Computed values

Crystal & Symmetry & Functional & Remark & Energy relative to the composition-weighted average of AuCdSb and AgCdSb in their F-43m forms [meV/atom] \\
\hline
AgAu3Cd4Sb4 & P-43m & PBE & doubtful: the cell and its end members may not have kept one structure & 2.274 \\
AgAuCd2Sb2 & P-4m2 & PBE & - & 2.042 \\